{"formula": "Pb2ZnS3", "sg": "Cmcm", "xc": "DFT-PBEsol", "remark": "doubtful", "average electronic part of the relative permittivity": 14.28, "mean long-wavelength refractive index": 3.779}
{"formula": "D019 Ni3Sn", "case": "(0001)-plane biaxial strain: +1.6%, cell clamped out of plane", "xc": "DFT-PBEsol", "lowest Γ-point phonon frequency excluding acoustic modes (imaginary reported as negative) [cm⁻¹]": 95.53}
{"formula": "Al4B2N4AsP", "sg": "Cm", "xc": "PET-OMat-S (machine-learned potential)", "lowest Γ-point phonon frequency excluding acoustic modes (imaginary reported as negative) [cm⁻¹]": 149.2}
{"formula": "Sc4GeO8", "sg": "C2/m", "xc": "DD-r²SCANH", "calculated smallest direct gap [eV]": 6.492}
{"formula": "Al2CO", "sg": "P-4m2", "xc": "PET-OMAD-S (machine-learned potential)", "G_VRH [GPa]": 64.32, "VRH-averaged elastic modulus E [GPa]": 167.1, "C11 [GPa]": 295.6, "C12 [GPa]": 111.4, "C13 [GPa]": 134.1, "C33 [GPa]": 118.6}
{"formula": "Cd2SeS", "sg": "P-4m2", "xc": "vdW-DF2", "ΔE_mix vs. F-43m CdS and F-43m CdSe [meV per atom]": 6.526}
{"formula": "K2Ag2TiS4", "sg": "C222", "xc": "DFT-r2SCAN", "formation energy per atom [eV/atom]": -1.16}
{"formula": "LaInO3", "sg": "P63/mmc", "xc": "vdW-DF3-opt1", "calculated electronic band gap [eV]": 2.19}
{"formula": "AlBN2", "sg": "Pmn21", "case": "under biaxial strain of -1% in the (001) plane", "xc": "DFT-PBEsol", "lowest Γ-point phonon frequency excluding acoustic modes (imaginary reported as negative) [cm⁻¹]": 273.3, "κ_l,avg (300 K) [W m-1 K-1]": 93.61, "mean phonon thermal conductivity κ_ph at 300 K, excluding phonon-isotope scattering [W m-1 K-1]": 95.97}
{"formula": "In3PAsN", "sg": "Imm2", "xc": "DFT-PBEsol", "lowest Γ-point phonon frequency excluding acoustic modes (imaginary reported as negative) [cm⁻¹]": 44.80}
{"formula": "CoPt4Ni", "sg": "P4/mmm", "case": "uniaxially strained by +2.25% along [100], zero transverse strain", "xc": "HISS", "calculated electronic band gap [eV]": 0.00}
{"formula": "SiN2", "sg": "Pa-3", "case": "under biaxial strain of -2.4% in the (001) plane", "xc": "HSE06+BSE", "real part of the complex refractive index at 589 nm with excitonic effects": 2.318}
{"formula": "Zr6In2N", "sg": "Fm-3m", "xc": "r²SCAN-L", "formation energy per atom [eV/atom]": -0.59}
{"formula": "Cu2Au", "sg": "Immm", "case": "on the lattice of Pd2Au", "xc": "DFT (LDA)", "N(E) within ~0.2 eV of E_F [states/eV per atom]": 0.312, "average v_F [10⁵ m/s]": 9.540}
{"formula": "LiCo2GaO4", "sg": "I-42m", "xc": "HISS", "remark": "not the ground state", "atomic volume [Å³ per atom]": 11.3}
{"formula": "MgTaCo2", "sg": "P4/mmm", "xc": "r²SCAN+rVV10", "total magnetic moment per atom [μB per atom]": 0.32}
{"formula": "Ca2ZnRu2", "sg": "C2/m", "xc": "PET-OMat-S (machine-learned potential)", "atomic volume [Å³ per atom]": 20.9}
{"formula": "Mg2Hg2ZnS5", "sg": "Cm", "xc": "DFT-PBEsol", "electron effective mass [mₑ]": 0.16}
{"formula": "PbCdSnS3", "sg": "P3m1", "xc": "MACE-MPA-0 (machine-learned potential)", "G_VRH [GPa]": 19.33, "VRH-averaged elastic modulus E [GPa]": 52.04, "C11 [GPa]": 76.44, "C12 [GPa]": 46.11, "C13 [GPa]": 45.19, "C33 [GPa]": 81.51}
{"formula": "HgZn4Te5", "sg": "I-4m2", "case": "shear strain of +2.4% between the [100] and [001] directions", "xc": "Stillinger-Weber (force field)", "lowest Γ-point phonon frequency excluding acoustic modes (imaginary reported as negative) [cm⁻¹]": 36.66}
{"formula": "AgCu2VSe4", "sg": "P-42m", "xc": "mBJ", "harmonic mean of the directional hole effective masses [mₑ]": 0.779}
{"formula": "MgCu2GeSe3Te", "sg": "Cm", "xc": "DFT-r2SCAN", "remark": "without LO-TO splitting", "highest Γ-point phonon frequency [cm⁻¹]": 285}
{"formula": "Ba2HfMnO6", "sg": "Fm-3m", "xc": "PET-OMat-S (machine-learned potential)", "remark": "not the ground state; without LO-TO splitting", "highest Γ-point phonon frequency [cm⁻¹]": 695}
{"formula": "Cu2ZnPbSe4", "sg": "I-4", "case": "P = 2 GPa", "xc": "DFT-PBEsol", "lowest Γ-point phonon frequency excluding acoustic modes (imaginary reported as negative) [cm⁻¹]": 52.17}